Computed values

Crystal  Symmetry  Case  Functional  Remark  Result
trigonal ScCu3Ga2O6  P-3m1  -  DFT-LDA  doubtful  orientationally averaged effective hole mass (harmonic average) 1.607 m₀
hexagonal SrCu2  P6/mmm  -  SevenNet-0 (machine-learned potential)  -  V/N 22.4 Å³/atom
cubic KNa2P  Fm-3m  -  r²SCAN  -  conduction-band effective mass 0.17 m₀
monoclinic vanadium diarsenide  C2/m  -  r²SCAN  -  V/N 16.0 Å³/atom
tetragonal HfTa2Cu  P4/mmm  -  BEEF-vdW  -  D(E) averaged from about 0.4 eV below to about 0.4 eV above EF 0.989 states/eV per atom
LaCoNiAs2  F222  -  GGA-PBEsol  -  cell parameter a 5.736 angstrom; b lattice parameter 5.741 angstrom; unit-cell edge length c 10.11 angstrom; mass density 8.103 g/cm³; mean nearest-neighbour distance 2.503 angstrom; average nearest-neighbor distance around Ni (CN = 4) 2.333 angstrom
rhombohedral Na2PbSnCl6  R3  -  PET-MAD-S 1.6 (machine-learned potential)  -  single-crystal elastic constant C44 6.58 GPa; Hill-averaged Poisson ratio 0.360; vL (polycrystal) 2.618 km/s; polycrystalline transverse sound velocity 1.223 km/s; elastic Debye temperature θD 133.9 K
monoclinic La4S2TeSeH4  C2/m  -  PET-OMat-S (machine-learned potential)  -  V/N 19.7 Å³/atom
cubic Au3NbTe4  P-43m  -3% biaxial strain in the (110) plane  TM  -  strain energy Es 10.99 meV atom⁻¹; direction-averaged in-plane stress σip (positive for tension) -2.015 GPa
tetragonal Hf2TiVN  P4/mmm  -  HSE  -  V/N 15.9 Å³/atom
tetragonal ZrTiAg  I4mm  -  GGA-PBEsol  -  D(E) averaged from about 0.2 eV below to about 0.2 eV above EF 0.738 states/eV per atom; Fermi-surface average of vF 3.185 10⁵ m/s
rhombohedral Si5CGe4  R3m  -3% uniaxial strain along [0001]  GGA-PBEsol  without LO-TO splitting  ω_max(Γ) 757 1/cm